DFT results

formula  space group  case  method  result
ScNiP  Pnma  (001) facet, thickness t = 14.0 Å  TASK  work function 2.04 eV
LaPt4Pd  P-6m2  Li-on-Pd substitution, 1/6 substitution  SevenNet-0 (machine-learned potential)  substitution energy -0.79 eV